First-principles data

| Crystal | Method | Energy change on exchange with a top-layer atom [eV] |
|---|---|---|
| Ir/Fe(100) (single adatom) | RPBE | 0.029 |